Simulation summary

Calculations on a silicon vacancy paired with arsenic replacing silicon (VSi–AsSi) in α-quartz silica (charge 0, spin 1/2, about C1 symmetry, nucleus: Si with 4 O at 1.60 to 1.69 Å, 2.44 Å from the atom with the most spin) with DD-PBE0 on HSE06 geometries yield a net spin within the atom's Voronoi cell of 0.003 electrons.
With PBEsol on HSE06 geometries, we obtain for Ti on Hf's site next to a vacancy of O in monoclinic HfO2 (P21/c) (charge +1, spin 1/2, on the O site with 3 Hf at a mean 2.08 Å, about C1 symmetry, nucleus: Hf with 6 O at 2.00 to 2.21 Å, 3.56 Å from the atom with the most spin) a net spin within the atom's Voronoi cell of 0.046 electrons.
With r2SCAN on HSE06 geometries, we obtain for hydrogen in an interstitial position paired with fluorine replacing oxygen (H<sub>i</sub>–F<sub>O</sub>) in sinoite (disilicon dinitride oxide) (charge -1, spin 1/2, about Cs symmetry, nucleus: Si with 1 H at 1.76 Å, 3 N at 1.79 to 1.81 Å, 1 F at 1.90 Å and 1 Si at 2.47 Å, with the most spin, mean of 2 alike) (remark: this charge is never the stable one) a net spin within the atom's Voronoi cell of 0.243 electrons.
Calculations on interstitial Nb in diamond cubic Si (Fd-3m) (charge +2, spin 3/2, about Td symmetry, nucleus: Si with 4 Si at 2.34 to 2.36 Å, 4.83 Å from the atom with the most spin, mean of 4 alike) with r2SCAN on HSE06 geometries (remark: sensitive to the k-mesh) yield a net spin within the atom's Voronoi cell of 0.030 electrons.
With PBEsol on HSE06 geometries, we obtain for a carbon vacancy paired with a silicon antisite on the carbon site (VC–SiC) in 4H-silicon carbide (4H polytype, charge -1, spin 1/2, on the quasi-cubic site of C and the quasi-cubic site of C, about C1 symmetry, nucleus: Si with 4 C at 1.87 to 1.89 Å, 3.17 Å from the atom with the most spin) a net spin within the atom's Voronoi cell of 0.006 electrons.
With DD-PBE0 on HSE06 geometries, we obtain for interstitial Cu in zinc-blende SiGe (F-43m) (an ordered alloy, charge 0, spin 1/2, about Td symmetry, nucleus: Si with 4 Ge at 2.40 Å, 9.9 Å from the atom with the most spin, mean of 12 alike) (remark: probably depends on the cell's size) a net spin within the atom's Voronoi cell of 0.006 electrons.
Calculations on carbon replacing aluminum (CAl) in AlN (aluminum nitride) (charge 0, spin 1/2, about Cs symmetry, nucleus: Al with 4 N at 1.87 to 2.00 Å, 3.08 Å from the atom with the most spin, mean of 2 alike) with HSE06 yield a net spin within the atom's Voronoi cell of 0.014 electrons, a l = 0 projected spin population in the atom's PAW sphere of 0.002 electrons, an integrated p spin density inside the atomic PAW sphere of 0.003 electrons and a d-projected spin magnetization within the atom's PAW sphere of 0.002 electrons.
Calculations on hydrogen in an interstitial position paired with boron replacing silicon (H<sub>i</sub>–B<sub>Si</sub>) in beta-silicon nitride (charge -1, spin 1/2, about C1 symmetry, nucleus: Si with 4 N at 1.73 to 1.76 Å, 2.63 Å from the atom with the most spin) with HSE06 (remark: this charge is never the stable one) yield a net spin within the atom's Voronoi cell of -0.001 electrons, an integrated p spin density inside the atomic PAW sphere of -0.001 electrons and a d-projected spin magnetization within the atom's PAW sphere of -0.001 electrons.
With PBEsol on HSE06 geometries, we obtain for an oxygen–hafnium divacancy (VO–VHf) in zircon-type hafnium silicate (charge -3, spin 1/2, about Cs symmetry, nucleus: Hf with 7 O at 1.97 to 2.28 Å, 3.11 Å from the atom with the most spin) a net spin within the atom's Voronoi cell of 0.051 electrons.
Calculations on the oxygen self-interstitial (O<sub>i</sub>) in cubic yttrium oxide (No. 206) (charge -1, spin 1/2, about C1 symmetry, nucleus: Y with 7 O at 2.26 to 2.38 Å, 2.26 Å from the atom with the most spin, mean of 2 alike) with PBEsol on HSE06 geometries (remark: this charge is never the stable one) yield a net spin within the atom's Voronoi cell of -0.005 electrons.
With DD-PBE0 on HSE06 geometries, we obtain for copper replacing titanium (CuTi) in rutile titanium dioxide (charge +2, spin 5/2, about C1 symmetry, nucleus: Ti with 6 O at 1.82 to 2.13 Å, 3.19 Å from the atom with the most spin) (remark: a lower, rearranged state exists) a net spin within the atom's Voronoi cell of -0.037 electrons.
With r2SCAN on HSE06 geometries, we obtain for hydrogen in an interstitial position paired with nitrogen replacing oxygen (H<sub>i</sub>–N<sub>O</sub>) in monoclinic zirconia (charge +1, spin 1/2, on the O site with 3 Zr at a mean 2.09 Å, about C1 symmetry, nucleus: O with 3 Zr at 2.05 to 2.20 Å, 2.64 Å from the atom with the most spin) (remark: this charge is never the stable one) a net spin within the atom's Voronoi cell of 0.070 electrons.